Calculations on cubic TiCu₃ in Fm-3m with r²SCAN yield a volume of 12.6 Å³/atom. With HSE, we obtain for tialite (aluminium titanate) (-0.75% biaxial strain in the (100) plane) a calculated minimum vertical band gap of 4.992 eV. With GGA-PBEsol, we obtain for B2 TiCo in Pm-3m (+1% biaxial strain in the (110) plane) a lowest optical phonon frequency at Γ (imaginary shown as negative) of 226.5 cm-1. With PET-OMat-S+D3(BJ) (machine-learned potential), we obtain for trigonal Sn₃PtS₆Se₂ in P3m1 (-1.2% uniaxial strain along [11-20]) a volume of 22.0 Å³/atom. With HSE, we obtain for GdSnC in P4/nmm (remark: doubtful: it relaxed to a cell whose proportions differ from the given one's by over 8%) a volume of 21.5 Å³/atom. Calculations on orthorhombic ordered Nb₀.₅Ta₀.₅W₀.₅Mo₀.₅ in Cmm2 with PET-OMat-S (machine-learned potential) yield a modulus of rigidity (Hill average) of 62.71 GPa, a modulus of elasticity (Hill average) of 172.1 GPa, a Poisson's ratio (Voigt–Reuss–Hill average) of 0.372, a speed of sound (longitudinal, polycrystalline) of 4.773 km/s, an aggregate shear-wave velocity V_S of 2.153 km/s and a Debye characteristic temperature from elastic data of 281.2 K. In experiments on Nb0.5Ta0.5W0.5Mo0.5 (Im-3m), the Young's modulus is 220 GPa (296 K, from compression stress-strain curve, compression test). Calculations on triclinic Cu₂InBTe₂Se₂ in P1 with r²SCAN yield a volume of 23.1 Å³/atom. With GGA-PBEsol, we obtain for MgSc2SeS2Te in P1 a Debye characteristic temperature from elastic data of 169.4 K. With HSE, we obtain for ZnY2GeO6 in R-3 a calculated minimum vertical band gap of 5.691 eV. Calculations on MoPt3 in P4/mmm with r²SCAN yield a lowest optical phonon frequency at Γ (imaginary shown as negative) of 75.43 cm-1. With r²SCAN, we obtain for monoclinic ordered Mg₀.₂₅Zn₀.₂₅Cd₀.₅Se in Cm an average electronic part of the relative permittivity of 5.812 and a polarization-averaged long-wavelength refractive index of 2.411. Calculations on monoclinic ordered Zn₁.₅Cd₀.₅OS in C2 with r²SCAN yield an ε_s of 10.2. Calculations on PtCu2In in P4/mmm with MACE-MPA-0 (machine-learned potential) yield a volume of 15.1 Å³/atom. With PET-OMAD-S (machine-learned potential), we obtain for tetragonal Au₅AgGa in P4/mmm (remark: without LO-TO splitting) an ω_max(Γ) of 202 cm-1. With LDA, we obtain for AlTe in R3m (at 6 GPa) a volume of 26.0 Å³/atom. Calculations on K4TlF5 in I4 with r²SCAN yield a ΔE_f of -2.71 eV atom⁻¹. With SCAN, we obtain for orthorhombic Ba₃Hf₂ZrO₉ in Cmmm a calculated band gap E_g of 3.95 eV. With HSE, we obtain for tetragonal LiAgCl₂ in P-4m2 a calculated minimum vertical band gap of 3.948 eV. Calculations on tetragonal barium dioxide (-2% uniaxial strain along [100]) with r²SCAN (remark: doubtful: two programs disagree under PBEsol) yield a c of 6.875 Å. Measurements on unstrained BaO2 (CaC2 type, I4/mmm) find c = 6.841 Å. Calculations on trigonal Hf₃Zn₂Ga in P-3m1 with GGA-PBEsol yield a volume of 17.5 Å³/atom. With r²SCAN+D3(BJ), we obtain for orthorhombic Mg₃Te₂Se in Immm (remark: doubtful) an average electronic part of the relative permittivity of 6.965 and a polarization-averaged long-wavelength refractive index of 2.639. With HSE, we obtain for orthorhombic SrHN in Cmcm a calculated minimum vertical band gap of 2.438 eV. With WC, we obtain for Zr5Hg in P4/mmm a density of states within about 0.2 eV of the Fermi energy of 1.189 states/eV per atom. With PET-OMat-S (machine-learned potential), we obtain for tetragonal LiCdPSe₄ in I-4 (remark: without LO-TO splitting) an ω_max(Γ) of 410 cm-1. With HISS+SOC, we obtain for orthorhombic SrLaAgSeTe₂ in Cmcm an electron band mass of 0.54 m_0. Calculations on tetragonal Co₂Pt₂CuAl in P4mm with MACE-MPA-0 (machine-learned potential) yield a modulus of rigidity (Hill average) of 77.44 GPa, a modulus of elasticity (Hill average) of 204.9 GPa, an elastic modulus C11 of 312.9 GPa, an elastic modulus C12 of 106.8 GPa, an elastic modulus C13 of 170.5 GPa and an elastic modulus C33 of 219.5 GPa. Calculations on CrCo₂In Heusler alloy with r²SCAN+rVV10 yield a density of states within about 0.2 eV of the Fermi energy of 0.890 states/eV per atom, an avg. Fermi velocity v_F of 2.026 10⁵ m/s, a spin polarisation in the vicinity of the Fermi level of 24.68 % and a maximum local spin moment of 2.118 Bohr magnetons. With GGA-PBEsol, we obtain for trigonal ZrCo₂P₂ in P-3m1 a product of resistivity and electron mean free path in the ab plane of 10.92 10⁻¹⁶ Ω m², a c-axis resistivity scaling figure of merit (ρ_0λ) of 8.834 10⁻¹⁶ Ω m², a Poisson's ratio (Voigt–Reuss–Hill average) of 0.302, a speed of sound (longitudinal, polycrystalline) of 6.852 km/s, an aggregate shear-wave velocity V_S of 3.648 km/s and a Debye characteristic temperature from elastic data of 507.4 K. With LDA, we obtain for orthorhombic aluminium niobate in Cmmm an electron band mass of 0.84 m_0. With MACE-MPA-0 (machine-learned potential), we obtain for Ti3MoCN in Imm2 a lowest optical phonon frequency at Γ (imaginary shown as negative) of 136.8 cm-1. With GGA-PBEsol, we obtain for monoclinic SrBiF₅ in C2/c a volume of 14.3 Å³/atom. With r²SCAN, we obtain for hexagonal ordered Mg₀.₅Cd₀.₅I in P6₃/mmc a ρ of 3.758 g cm⁻³, a mean nearest-neighbour distance of 3.223 Å, a lattice parameter a of 4.131 Å and an avg. NN distance at the Cd site (8 neighbors) of 4.137 Å.